We ran r2SCAN+rVV10 on a neutral Li interstitial in tetragonal YOCl (space group P4/nmm) (24-atom cell) and found that its net spin moment of the cell is 1 μB and its largest spin moment on one atom is 0.106 μB. We ran DFT-PBEsol on the (11$\bar{2}$0) facet of UCuGa (space group P6$_3$/mmc) (film thickness 4.6 Å) and found that its surface energy is 1.60 J/m². When the neutral Se vacancy (V$_\text{Se}$) (next to 3 Mo) in NbMoS$_2$Se$_2$ (space group Imm2) (24-atom cell, μ$_i$ = μ$_i$(pure element)) is calculated with r2SCAN+rVV10, the formation energy is 3.33 eV. When the (110) facet of AgAl (space group P4/mmm) (film thickness 10.1 Å) is calculated with DFT-PBEsol, the work function is 4.45 eV. When the neutral Cu vacancy (V$_\text{Cu}$) (site 2 of 3) in LaNi$_6$Cu$_6$ (space group C2/m) (cell size N$_{atoms}$ = 26) is calculated with DFT-r2SCAN, the density of states within about 0.4 eV of the Fermi level is 0.868 states/eV per atom. We ran DFT-HSE06 on Ti substituting for Hf in BaHfN2 (space group P4/nmm) (1 in 8) and found that its substitution energy is 0.20 eV. We ran M06-SX on Hg$_3$SeTe$_2$ (space group P3m1) and found that its calculated gap between filled and empty levels is 0.109 eV. We ran TASK on HFeO$_2$ (space group P1) and found that its largest spin moment on one atom is 4.193 μB. In the lab, HFeO2 (goethite, Pnma) shows an ordered moment of 3.8 μB (for Fe). We ran DFT-HSE06 on CoCu$_6$Al (space group R$\bar{3}$m) and found that its calculated band gap is 0.00 eV. We ran MACE-MPA-0 (machine-learned potential) on the (11$\bar{2}$0) facet of LaCu$_2$InO$_4$ (space group P$\bar{3}$m1) (film thickness 7.2 Å) and found that its surface energy is 0.57 J/m². We ran DFT-PBEsol on the (11$\bar{2}$0) facet of BaSrSeTe (space group R3m) (film thickness 4.6 Å) and found that its calculated band gap is 2.44 eV. We ran r2SCAN+SOC on PaO$_2$ (space group Fm$\bar{3}$m) and found that its density of states within about 0.2 eV of the Fermi level is 0.889 states/eV per atom and its mean Fermi velocity is 1.766 10⁵ m/s.